Computed values

Compound  Case  Method  Remark  Result
otherwise hydrogen-terminated Si(110) surface  reaction SiH2Cl2(g) → SiH2Cl* + Cl* (dissociative adsorption) at two bonded surface atoms (bare Si and bare Si), in-plane supercell area 1.25 nm²  transition-state theory on HSE06-D3(BJ)//r2SCAN+rVV10 with a CCSD(T) cluster correction  r2SCAN+rVV10 missed its lab check on barriers  log10 of the rate in s⁻¹ per unoccupied site for gas-phase reactant at 1 Torr crossing the barrier at 400 °C 2.4; log10 of the rate in s⁻¹ per unoccupied site for gas-phase reactant at 1 Torr crossing the barrier at 600 °C 2.1; log10 of the rate in s⁻¹ per unoccupied site for gas-phase reactant at 1 Torr crossing the barrier at 800 °C 2.0; log10 of the rate in s⁻¹ per unoccupied site for gas-phase reactant at 1 Torr crossing the barrier at 1000 °C 1.9; log10 of the surface reaction rate constant in s⁻¹, starting from the adsorbed state, at 400 °C 10.9; log10 of the surface reaction rate constant in s⁻¹, starting from the adsorbed state, at 600 °C 11.1
α-quartz SiO2(0001) with 9.7 geminal silanols per nm²  etch step (*O)2SiF2 + H2S(g) → (*O)SiF2(SH) + *OH (H2S breaking the Si-O back bond), 1.44 nm² cell  transition-state theory on rev-vdW-DF2//r2SCAN+rVV10  r2SCAN+rVV10 missed its lab check on barriers; a higher saddle may lie on the way  log10 of the forward rate per vacant site (s⁻¹) from the gas at a reactant partial pressure of 1 Torr and 25 °C -23.0; log10 of the forward rate per vacant site (s⁻¹) from the gas at a reactant partial pressure of 1 Torr and 250 °C -12.6; log10 of the forward rate per vacant site (s⁻¹) from the gas at a reactant partial pressure of 1 Torr and 600 °C -6.8; log10 k (k in s⁻¹, reaction from the adsorbed state, 25 °C) -20.2; log10 k (k in s⁻¹, reaction from the adsorbed state, 250 °C) -6.7; log10 k (k in s⁻¹, reaction from the adsorbed state, 600 °C) 0.5
m-WO₃(001), clean surface  ligand transfer O* + SF4 → O-SF3* + F*, which hands F to a top W atom (originally bonded to 5 O), 1.08 nm² slab cell  transition-state theory on RPBE//r2SCAN+rVV10  not checked against measurements; a higher saddle may lie on the way; a lower path may exist  base-10 logarithm of the forward rate per unoccupied site in s⁻¹, from the gas at 1 Torr, 150 °C -18.5; base-10 logarithm of the forward rate per unoccupied site in s⁻¹, from the gas at 1 Torr, 250 °C -14.9; base-10 logarithm of the forward rate per unoccupied site in s⁻¹, from the gas at 1 Torr, 350 °C -12.5
otherwise hydrogen-terminated Ge(110) surface  reaction AsCl3(g) → AsCl2* + Cl* (dissociative adsorption) at two bonded surface atoms (bare Ge and bare Ge), in-plane supercell area 1.36 nm²  transition-state theory on RPBE//r2SCAN+rVV10  r2SCAN+rVV10 missed its lab check on barriers  log10 of the rate in s⁻¹ per unoccupied site for gas-phase reactant at 1 Torr crossing the barrier at 300 °C -2.3; log10 of the rate in s⁻¹ per unoccupied site for gas-phase reactant at 1 Torr crossing the barrier at 400 °C -1.8; log10 of the rate in s⁻¹ per unoccupied site for gas-phase reactant at 1 Torr crossing the barrier at 500 °C -1.3
β-Si₃N₄(0001) slab capped with 6.0 NH₂/nm² and 6.0 NH/nm²  etch step (*N)2(*NH)GeF + HF(g) → (*N)2GeF2···*NH2 (HF adding across the Ge-N back bond (to *NH); Ge in place of the reacting Si atom), A_cell = 1.50 nm²  transition-state theory on HSE06-D3(BJ)//r2SCAN+rVV10 with a CCSD(T) cluster correction  r2SCAN+rVV10 missed its lab check on barriers; a higher saddle may lie on the way  log10 of the forward rate per vacant site (s⁻¹) from the gas at a reactant partial pressure of 1 Torr and 250 °C -4.1; log10 of the forward rate per vacant site (s⁻¹) from the gas at a reactant partial pressure of 1 Torr and 600 °C -1.6; log10 k (k in s⁻¹, reaction from the adsorbed state, 25 °C) -10.1; log10 k (k in s⁻¹, reaction from the adsorbed state, 250 °C) -0.4; log10 k (k in s⁻¹, reaction from the adsorbed state, 600 °C) 4.7
Si(001)-(2×1):H surface, apart from the reacting sites  reaction Si2H6(g) → SiH3* + SiH3* (dissociative adsorption; SiH3 goes to the Si atom and SiH3 to the Ga atom) at the two atoms of one dimer (bare Si and bare Ga), in-plane supercell area 2.36 nm²  transition-state theory on RPBE//r2SCAN+rVV10  r2SCAN+rVV10 missed its lab check on barriers  log10 of the rate in s⁻¹ per unoccupied site for gas-phase reactant at 1 Torr crossing the barrier at 400 °C -3.5; log10 of the rate in s⁻¹ per unoccupied site for gas-phase reactant at 1 Torr crossing the barrier at 600 °C -2.1; log10 of the rate in s⁻¹ per unoccupied site for gas-phase reactant at 1 Torr crossing the barrier at 800 °C -1.2; log10 of the rate in s⁻¹ per unoccupied site for gas-phase reactant at 1 Torr crossing the barrier at 1000 °C -0.5
(100)-(2×1) Si₀.₅Ge₀.₅ with one H on each dimer atom  etch step (*Ge)(*GeH)(*Si)SiH + H2O(g) → (*Ge)(*Si)SiH(OH) + *GeH2 (H2O breaking the Si-Ge dimer bond), site with one Si atom initially bonded to one H (1.49 Å), one Si (2.36 Å) and two Ge (2.40, 2.45 Å), 1.22 nm² surface cell  transition-state theory on rev-vdW-DF2//r2SCAN+rVV10  r2SCAN+rVV10 missed its lab check on barriers; one random arrangement of the alloy  base-10 logarithm of the forward rate per unoccupied site in s⁻¹, from the gas at 1 Torr, 25 °C -12.9; base-10 logarithm of the forward rate per unoccupied site in s⁻¹, from the gas at 1 Torr, 250 °C -6.2; base-10 logarithm of the forward rate per unoccupied site in s⁻¹, from the gas at 1 Torr, 600 °C -2.5; log10 of the surface reaction rate constant in s⁻¹ at 25 °C, from the adsorbed state -5.6
bare r-TiO₂(110) (r = rutile)  etch step CCl4(g) → CCl2 (on 1 O) + 2 Cl (each on 1 Ti) (CCl4 breaking its C-Cl bond), 1.15 nm² slab cell  transition-state theory on RPBE//r2SCAN+rVV10  not checked against measurements; sensitive to the slab's thickness; the saddle may be that of another motion  base-10 logarithm of the forward rate per unoccupied site in s⁻¹, from the gas at 1 Torr, 25 °C -24.4; base-10 logarithm of the forward rate per unoccupied site in s⁻¹, from the gas at 1 Torr, 250 °C -13.1; base-10 logarithm of the forward rate per unoccupied site in s⁻¹, from the gas at 1 Torr, 600 °C -6.8
2×1-reconstructed clean Ge(001)  reaction AsH3(g) → AsH2* + H* (dissociative adsorption; AsH2 goes to the Ge atom and H to the Sn atom) at the two atoms of one dimer (bare Ge and bare Sn), in-plane supercell area 2.56 nm²  transition-state theory on rev-vdW-DF2//r2SCAN+rVV10  r2SCAN+rVV10 missed its lab check on barriers  log10 of the rate in s⁻¹ per unoccupied site for gas-phase reactant at 1 Torr crossing the barrier at 300 °C -0.2; log10 of the rate in s⁻¹ per unoccupied site for gas-phase reactant at 1 Torr crossing the barrier at 400 °C 0.1; log10 of the rate in s⁻¹ per unoccupied site for gas-phase reactant at 1 Torr crossing the barrier at 500 °C 0.4; log10 of the surface reaction rate constant in s⁻¹, starting from the adsorbed state, at 300 °C 5.1; log10 of the surface reaction rate constant in s⁻¹, starting from the adsorbed state, at 400 °C 6.2; log10 of the surface reaction rate constant in s⁻¹, starting from the adsorbed state, at 500 °C 7.0
GaN (0001̄) surface, 2×2, Ga adatoms, otherwise adsorbate-free  reaction CH4(g) → CH3* + H* (dissociative adsorption; CH3 goes to the Ga adatom and H to the N rest atom) at an adatom and the nearest rest atom (bare Ga and bare N), in-plane supercell area 1.05 nm²  transition-state theory on rev-vdW-DF2//r2SCAN+rVV10  r2SCAN+rVV10 missed its lab check on barriers  log10 of the rate in s⁻¹ per unoccupied site for gas-phase reactant at 1 Torr crossing the barrier at 700 °C -0.6; log10 of the rate in s⁻¹ per unoccupied site for gas-phase reactant at 1 Torr crossing the barrier at 900 °C 0.2; log10 of the rate in s⁻¹ per unoccupied site for gas-phase reactant at 1 Torr crossing the barrier at 1100 °C 0.8
H-terminated Si(001)-(2×1) with a subsurface P neighbour (one atom, just below the reaction site)  reaction Si2H6(g) + H* → SiH3* + SiH4(g) (exchange with a surface group; the molecule's Si atom gives one of its own H atoms to the leaving group, and takes the surface's) at a surface Si atom, in-plane supercell area 2.36 nm²  transition-state theory on RPBE//r2SCAN+rVV10  not checked against measurements  log10 of the rate in s⁻¹ per unoccupied site for gas-phase reactant at 1 Torr crossing the barrier at 400 °C -12.7; log10 of the rate in s⁻¹ per unoccupied site for gas-phase reactant at 1 Torr crossing the barrier at 600 °C -9.1; log10 of the rate in s⁻¹ per unoccupied site for gas-phase reactant at 1 Torr crossing the barrier at 800 °C -6.9; log10 of the rate in s⁻¹ per unoccupied site for gas-phase reactant at 1 Torr crossing the barrier at 1000 °C -5.3
bare amorphous InGaZnO4  etch step *In + *OH + HCl(g) → *In-Cl + H2O(g) (HCl turning OH into H2O, with its Cl going to In; once the site has reacted with 1 HCl), 1.16 nm² cell  transition-state theory on rev-vdW-DF2//r2SCAN+rVV10  not checked against measurements; one patch of a glass that a learned potential made; the products lie above the transition state; the reference surface relaxed to a lower form  base-10 logarithm of the forward rate per unoccupied site in s⁻¹, from the gas at 1 Torr, 250 °C 4.9; base-10 logarithm of the forward rate per unoccupied site in s⁻¹, from the gas at 1 Torr, 600 °C 3.9; log10 of the surface reaction rate constant in s⁻¹ at 25 °C, from the adsorbed state 7.2; log10 of the surface reaction rate constant in s⁻¹ at 250 °C, from the adsorbed state 9.4; log10 of the surface reaction rate constant in s⁻¹ at 600 °C, from the adsorbed state 10.6
bare Al(111)  etch step HCl(g) → Cl (on 1 Al) + H (on 3 Al) (HCl breaking its H-Cl bond), 1.10 nm² cell  transition-state theory on rev-vdW-DF2//r2SCAN+rVV10  not checked against measurements  base-10 logarithm of the forward rate per unoccupied site in s⁻¹, from the gas at 1 Torr, 25 °C 4.4; base-10 logarithm of the forward rate per unoccupied site in s⁻¹, from the gas at 1 Torr, 250 °C 4.1; base-10 logarithm of the forward rate per unoccupied site in s⁻¹, from the gas at 1 Torr, 600 °C 4.1; log10 of the surface reaction rate constant in s⁻¹ at 25 °C, from the adsorbed state 10.1; log10 of the surface reaction rate constant in s⁻¹ at 250 °C, from the adsorbed state 10.8
ZnO(101̄0) (wurtzite, P6_3mc, bare surface)  ligand transfer O* + CF4 → O-CF3* + F*, which hands F to a top Zn atom (originally bonded to 3 O), 1.34 nm² slab cell  transition-state theory on RPBE//r2SCAN+rVV10  not checked against measurements  base-10 logarithm of the forward rate per unoccupied site in s⁻¹, from the gas at 1 Torr, 150 °C -27.9; base-10 logarithm of the forward rate per unoccupied site in s⁻¹, from the gas at 1 Torr, 250 °C -22.1; base-10 logarithm of the forward rate per unoccupied site in s⁻¹, from the gas at 1 Torr, 350 °C -18.1
2×1-reconstructed clean Si(001)  reaction SiH3CH3(g) → SiH2CH3* + H* (dissociative adsorption; SiH2CH3 goes to the C atom and H to the Si atom) at the two atoms of one dimer (bare Si and bare C), in-plane supercell area 2.36 nm²  transition-state theory on rev-vdW-DF2//r2SCAN+rVV10  r2SCAN+rVV10 missed its lab check on barriers  log10 of the rate in s⁻¹ per unoccupied site for gas-phase reactant at 1 Torr crossing the barrier at 400 °C 2.8; log10 of the rate in s⁻¹ per unoccupied site for gas-phase reactant at 1 Torr crossing the barrier at 600 °C 2.6; log10 of the rate in s⁻¹ per unoccupied site for gas-phase reactant at 1 Torr crossing the barrier at 800 °C 2.5; log10 of the rate in s⁻¹ per unoccupied site for gas-phase reactant at 1 Torr crossing the barrier at 1000 °C 2.5; log10 of the surface reaction rate constant in s⁻¹, starting from the adsorbed state, at 400 °C 10.9; log10 of the surface reaction rate constant in s⁻¹, starting from the adsorbed state, at 600 °C 11.1
F-terminated α-Al₂O₃(0001) (15.3 F/nm²)  ligand transfer F* + HI → I* + HF, which hands I to a top Al atom (originally bonded to 3 O and 3 F), 1.37 nm² slab cell  transition-state theory on rev-vdW-DF2//r2SCAN+rVV10  r2SCAN+rVV10 missed its lab check on barriers; a lower path may exist  base-10 logarithm of the forward rate per unoccupied site in s⁻¹, from the gas at 1 Torr, 150 °C -39.3; base-10 logarithm of the forward rate per unoccupied site in s⁻¹, from the gas at 1 Torr, 250 °C -31.2; base-10 logarithm of the forward rate per unoccupied site in s⁻¹, from the gas at 1 Torr, 350 °C -25.7; log10 of the surface reaction rate constant in s⁻¹ at 150 °C, from the adsorbed state -31.2
AlN(10-10), with one F on each top Al and one H on each top N  etch step *AlF + *NH + HF(g) → *AlF-F + *NH-H (HF splitting its H-F bond over AlF and NH), 0.93 nm² cell  transition-state theory on RPBE//r2SCAN+rVV10  not checked against measurements  log10 of the forward rate per vacant site (s⁻¹) from the gas at a reactant partial pressure of 1 Torr and 25 °C -27.2; log10 of the forward rate per vacant site (s⁻¹) from the gas at a reactant partial pressure of 1 Torr and 250 °C -14.6; log10 of the forward rate per vacant site (s⁻¹) from the gas at a reactant partial pressure of 1 Torr and 600 °C -7.8; log10 k (k in s⁻¹, reaction from the adsorbed state, 25 °C) -19.3
hydroxylated m-HfO₂(1̄11), OH_t = 2.3 nm⁻² and OH_br = 2.3 nm⁻² (t = terminal, br = bridging)  reaction (O)2Hf(C5H5)(NMe2)* + H2O → (O)2Hf(C5H5)(OH)* + HNMe2 (co-reactant's ligand exchange; following O-H* + HfCp(NMe2)3 → O-Hf(C5H5)(NMe2)2* + HNMe2 and then O-H* + O-Hf(C5H5)(NMe2)2* → (O)2Hf(C5H5)(NMe2)* + HNMe2; the grafted Hf is bonded to three O of the surface), in-plane supercell area 1.31 nm²  transition-state theory on ωB97M-V//r2SCAN+rVV10  r2SCAN+rVV10 missed its lab check on barriers; the barrier may be largely the molecule's release from another site  log10 of the rate in s⁻¹ per unoccupied site for gas-phase reactant at 1 Torr crossing the barrier at 400 °C 4.7; log10 of the surface reaction rate constant in s⁻¹, starting from the adsorbed state, at 100 °C 1.3; log10 of the surface reaction rate constant in s⁻¹, starting from the adsorbed state, at 200 °C 3.8; log10 of the surface reaction rate constant in s⁻¹, starting from the adsorbed state, at 300 °C 5.5; log10 of the surface reaction rate constant in s⁻¹, starting from the adsorbed state, at 400 °C 6.6